crystal & space group & functional & result \\
\hline
trigonal Cu₆HfY₅Si₆ & P3̄1m, No. 162 & r²SCAN & share of sunlight that a flat surface absorbs 47 %; plasmonic quality −ε1/ε2 at 633 nm 0.61; reflectance at 633 nm 60 %; contrast of the reflectance between polarisations at 633 nm 14 points; ratio of the second-greatest to the greatest of the three principal plasma energies 1 \\
rhombohedral Sn₄SrAs₅ & R3̄m, No. 166 & r²SCAN & share of sunlight that a flat surface absorbs 41 %; plasmonic quality −ε1/ε2 at 633 nm 0.00; reflectance at 633 nm 54 %; transmittance of daylight through a film 10 nm thick 15 % \\
rhombohedral Ti₂HgSi₂N₅ & R3̄m, No. 166 & r2SCAN+rVV10 & share of sunlight that a flat surface absorbs 49 %; plasmonic quality −ε1/ε2 at 633 nm 0.42; reflectance at 633 nm 46 % \\
tetragonal Sn₂NiLi₂ & I4₁/amd, No. 141 & r²SCAN & share of sunlight that a flat surface absorbs 37 %; plasmonic quality −ε1/ε2 at 633 nm 0.00; reflectance at 633 nm 38 %; transmittance of daylight through a film 10 nm thick 37 %; contrast of the reflectance between polarisations at 633 nm 6 points; ratio of the second-greatest to the greatest of the three principal plasma energies 1 \\
tetragonal Zn₂CaGe₂ & I4/mmm, No. 139 & r²SCAN & share of sunlight that a flat surface absorbs 48 %; plasmonic quality −ε1/ε2 at 633 nm 0.00; reflectance at 633 nm 52 %; transmittance of daylight through a film 10 nm thick 17 %; contrast of the reflectance between polarisations at 633 nm 17 points; ratio of the second-greatest to the greatest of the three principal plasma energies 1 \\
orthorhombic In₂AuNa & Cmcm, No. 63 & r²SCAN & share of sunlight that a flat surface absorbs 35 %; plasmonic quality −ε1/ε2 at 633 nm 0.46; reflectance at 633 nm 64 %; transmittance of daylight through a film 10 nm thick 23 %; contrast of the reflectance between polarisations at 633 nm 6 points; ratio of the second-greatest to the greatest of the three principal plasma energies 1 \\
orthorhombic Re₂ThSiC & Cmcm, No. 63 & r²SCAN & share of sunlight that a flat surface absorbs 43 %; plasmonic quality −ε1/ε2 at 450 nm 0.00; reflectance at 450 nm 47 %; contrast of the reflectance between polarisations at 450 nm 7 points \\
cubic Pt₂Ra & Fd3̄m, No. 227 & r²SCAN & share of sunlight that a flat surface absorbs 49 %; plasmonic quality −ε1/ε2 at 633 nm 0.00; reflectance at 633 nm 54 %; transmittance of daylight through a film 10 nm thick 20 % \\
Zr3Os2Pt & P-3m1 & r²SCAN & share of sunlight that a flat surface absorbs 41 %; plasmonic quality −ε1/ε2 at 633 nm 0.00; reflectance at 633 nm 47 %; transmittance of daylight through a film 10 nm thick 28 %; contrast of the reflectance between polarisations at 633 nm 1 points; mean ε2 of the transitions between bands from 800 to 2500 nm 49.7 \\
orthorhombic thorium tritelluride & Cmcm, No. 63 & r2SCAN+rVV10 & share of sunlight that a flat surface absorbs 51 %; plasmonic quality −ε1/ε2 at 633 nm 0.00; reflectance at 633 nm 36 % \\
hexagonal Ta₂LuB₆ & P6/mmm, No. 191 & r²SCAN & share of sunlight that a flat surface absorbs 39 %; plasmonic quality −ε1/ε2 at 633 nm 0.08; reflectance at 633 nm 54 % \\
cubic Tc₂MoZr & Fm3̄m, No. 225 & r²SCAN & share of sunlight that a flat surface absorbs 35 %; plasmonic quality −ε1/ε2 at 633 nm 0.02; reflectance at 633 nm 67 %; transmittance of daylight through a film 10 nm thick 9 %; contrast of the reflectance between polarisations at 633 nm 0 points; mean ε2 of the transitions between bands from 800 to 2500 nm 50.5 \\